DFT results

Formula	Space group	System	Theory	Result
monoclinic Bi$_6$Se$_5$	C2/m, #12	-	hybrid DFT (HSE06)	DOS near E$_F$ (about ±0.4 eV) 0.368 states/eV per atom
C10H6Cl2AuI4N2	P-1	-1% biaxial strain in the (001) plane	r²SCAN+rVV10	DOS near E$_F$ (about ±0.4 eV) 0.112 states/eV per atom
tetragonal Mn$_2$Cu$_9$Sb	P4/mmm, #123	-	DFT-PBEsol	DOS near E$_F$ (about ±0.4 eV) 0.531 states/eV per atom; spin polarization near the Fermi level -45.03 %; largest local spin magnetic moment μ$_{spin}$ 3.649 μ_B
Ti3GaN2	P63/mmc	at 2.5 GPa	HISS	DOS near E$_F$ (about ±0.4 eV) 0.368 states/eV per atom
trigonal NbW$_2$MoS$_8$	P3m1, #156	-	rVV10	DOS near E$_F$ (about ±0.4 eV) 0.209 states/eV per atom; shear modulus (VRH average) 33.65 GPa; Young's modulus (Voigt–Reuss–Hill average) 84.60 GPa; elastic modulus C$_{11}$ 204.2 GPa; elastic modulus C$_{12}$ 56.98 GPa; elastic modulus C$_{13}$ 12.37 GPa
orthorhombic FeNi$_7$B$_4$	Cmm2, #35	+4.5% shear strain between [001] and [010]	DFT (r2SCAN)	DOS near E$_F$ (about ±0.4 eV) 0.626 states/eV per atom; spin polarization near the Fermi level -17.71 %; largest local spin magnetic moment μ$_{spin}$ 2.424 μ_B
triclinic NiPtAl$_{12}$	P$\bar{1}$, #2	-	hybrid DFT (HSE06)	DOS near E$_F$ (about ±0.4 eV) 0.281 states/eV per atom
tetragonal TaNi$_2$Al$_2$Ge	I4/mmm, #139	-	WC	DOS near E$_F$ (about ±0.4 eV) 0.328 states/eV per atom
trigonal NbW$_3$S$_3$Se$_5$	P3m1, #156	+1% biaxial strain in the (0001) plane	HSE06+D3(BJ)	DOS near E$_F$ (about ±0.4 eV) 0.201 states/eV per atom
monoclinic TaNb$_{10}$	C2/m, #12	at 15 GPa	DFT (r2SCAN)	DOS near E$_F$ (about ±0.4 eV) 1.264 states/eV per atom
trigonal Ta$_2$Sn$_3$S$_{10}$	P$\bar{3}$m1, #164	-	HSE06+D3(BJ)	DOS near E$_F$ (about ±0.4 eV) 0.189 states/eV per atom
monoclinic WCu$_2$Al$_8$	C2/m, #12	on the lattice of WMo2Al8	DFT-PBEsol	DOS near E$_F$ (about ±0.4 eV) 0.417 states/eV per atom